Q: What does DFT-PBEsol give for Cs2AgSb (Cmcm)?
A: The transverse elastic wave velocity in the polycrystal is 1.067 km s⁻¹ and the Debye temperature from elastic wave velocities is 104.0 K.